First-principles data

| Crystal | Symmetry | Case | Method | Result |
|---|---|---|---|---|
| C$_2$SiTi$_2$V | P3m1 | - | vdW-DF2 | density of states N(E) averaged over approximately E$_F$ ± 0.4 eV 0.437 states/eV per atom |
| ordered Zr$_{1.5}$Ti$_{0.5}$AgCu | I4mm | - | DFT (r2SCAN) | density of states N(E) averaged over approximately E$_F$ ± 0.4 eV 0.556 states/eV per atom; maximum phonon frequency at Γ (simulation cell) 243.7 1/cm; energy relative to the composition-weighted average of Ti$_2$AgCu and Zr$_2$AgCu in their P4mm forms 18.22 meV per atom |
| ordered Hf$_{0.2}$Ti$_{0.8}$S$_{0.8}$Se$_{1.2}$ | P3m1 | - | rVV10 | density of states N(E) averaged over approximately E$_F$ ± 0.4 eV 0.390 states/eV per atom; G$_H$ 23.01 GPa; VRH Young's modulus 57.33 GPa; C$_{11}$ 111.9 GPa; C$_{12}$ 25.45 GPa; C$_{13}$ 16.32 GPa |
| AlCa$_2$F$_8$ | C2/m | +4.5% shear strain between [100] and [010] | DFT (LDA) | density of states N(E) averaged over approximately E$_F$ ± 0.4 eV 1.070 states/eV per atom |